Simulation summary

* orthorhombic CuPdO3 (space group Cmc2_1): r²SCAN site moments (Cu) 0.63 μB, site moments (Pd) -0.05 μB
* hexagonal BaNdZn3GaO7 (space group P6_3mc): r²SCAN electrons per atom (filled shells, Ga 4s) 0.5, band centre from the valence band top (filled shells, Ga 4s) -5.65 eV, electrons per atom (filled shells, Ga 4p) 0.8, band centre from the valence band top (filled shells, Ga 4p) -3.59 eV, electrons per atom (filled shells, O 2p) 5.2, band centre from the valence band top (filled shells, O 2p) -2.21 eV
* AgFeCr4Se8 (space group F-43m): r2SCAN+SOC orbital moments (spins along a, Ag) 0.006 μB, orbital moments (spins along a, Fe) 0.071 μB, orbital moments (spins along a, Cr) -0.007 μB
* tetragonal Y5ZnS4 (space group I4/m): r²SCAN mean interband ε2 from 800 to 2500 nm 26